Simulation summary

crystal, space group, system, theory, remark, result
"C: diamond with 1 B and 1 S added, and 4 C removed, structure 121e99", -, -, PBEsol, -, total energy change from the initial state -0.19 eV
HO–Si(O)–NH–Si(O)–CH3 dimers at +0.5% strain, -, -, DFT-PBE, -, combined strain and steric hindrance energy 1.37 eV per dimer; IE 4.46 eV
BeMgCs2Cl6, No. 164, -, DFT-r2SCAN, -, net magnetization 0.00 Bohr magnetons per atom
Ir3Zr5B, No. 193, non-spin-polarized, DFT-r2SCAN, -, ΔHf -0.74 eV atom⁻¹
ZrSrF6, No. 166, -, DFT-r2SCAN, -, ΔHf -4.07 eV atom⁻¹
"MoS2: monolayer MoS2 with 2 O and 2 H added, and 2 S removed, structure fd67cc", -, -, PBEsol, -, total energy change from the initial state -2.20 eV
Ir12Lu11Sr, No. 65, "(110) face, same facet, different termination", DFT-r2SCAN, -, surface energy γ 1.68 J/m²
Lu2Ni2In, Cmmm, -, r2SCAN+rVV10, -, theoretical density 10.31 g/cc; ΔE vs. competing phases -20 meV atom⁻¹; cohesive energy of the solid 4.89 eV atom⁻¹; total DOS at the Fermi energy 0.48 per eV per atom
"Si: silicon with 3 O and 1 Si added, structure 60aca4", -, -, DFT-r2SCAN, -, total energy change from the initial state -0.50 eV
Ir2OsNi2, No. 12, -, DFT-r2SCAN, -, average volume per atom 12.8 Å3/atom
GaP doped with carbon to 10^17 atoms/cm³ and grown at a temperature of 950 °C (anion share 0), -, -, r2SCAN, -, log₁₀(p/cm⁻³) 16.98; acceptor level measured from the valence-band edge 0.0392 eV; common logarithm of the solubility per cubic centimeter 16.74; dopant chemical potential relative to saturation 0.0665 eV
Ca9Sr2O11, No. 2, -, G0W0@r2SCAN, -, lowest direct r2SCAN+G0W0 bandgap 6.63 eV; offset of the smallest direct gap above the band gap in G0W0 starting from r2SCAN 0.34 eV
AlBaGeH, No. 156, -, DFT-r2SCAN, -, net magnetization 0.00 Bohr magnetons per atom
InAuO2, No. 194, "(10-10) face, against: TiO2", "HSE06, with the vacuum from r2SCAN", -, HSE06-calculated ionization energy (IE) 5.84 eV; electron affinity (EA) from the HSE06 hybrid functional 4.78 eV
Ba2AuI2, R-3m, -, rev-vdW-DF2, -, net magnetization 0.00 Bohr magnetons per atom
PbAs2O6, No. 193, -, DFT-r2SCAN, no self-trapped carrier was found, stabilisation energy of the self-trapped hole relative to the delocalised hole 0.00 eV